First-principles data

HSE predicts that a Cu substitutional on Si in zinc-blende Si₀.₅Ge₀.₅ (ordered alloy, lowest-energy configuration for each charge state) (remark: the spin is unsure; not checked against measurements) has a formation energy change ΔE_form of the defect in charge state 0 for a -1.5% hydrostatic change in cell volume of -16 meV, a formation energy change ΔE_form of the defect in charge state 0 for a +1.5% hydrostatic change in cell volume of -2 meV, a ΔEf at -2% biaxial strain in the (001) plane, lowest-energy defect orientation, q = 0 of -310 meV and a ΔEf at +2% biaxial strain in the (001) plane, lowest-energy defect orientation, q = 0 of -199 meV.
HSE06 (partly with r2SCAN force constants) + T-matrix and Boltzmann transport gives a Cr substitutional on Si in β-Si₃N₄ (space group P6₃/m, hexagonal) (charge q = 0, 2S = 2, n_def = 1×10²⁰ cm⁻³, direction-averaged) (remark: the same calculation in r2SCAN missed its lab check; leaves out scattering by the defect's spin or reorientation; this method makes the pure crystal's conductivity far too high) an increase in thermal resistivity at 300 K of 4.3 m K/kW.
HSE gives an adatom of Al on free-standing monolayer phosphorene (remark: such sites, shapes and spins missed their lab check) a Bader net charge on aluminum in charge state 0 of 1.99 e, a net magnetic moment from spin at q = -1 of 0.0 Bohr magnetons, a minimum Al–P distance for defect charge -1 of 2.32 Å and a Bader net charge on aluminum in charge state -1 of 2.03 e.
r2SCAN+rVV10//rev-vdW-DF2 gives the reaction Mo((CH3)3CN)2(N(CH3)2)(NH)* + H* → Mo((CH3)3CN)2(NH)* + HN(CH3)2* on Mo/N-terminated β-Mo2N(001) (remark: the same calculation in rev-vdW-DF2 missed its lab check; the program warned about an electronic state; the saddle is only one stage's, and another may be higher; DFT didn't follow the whole path) an activation energy relative to the separately adsorbed reactants of 1.70 eV.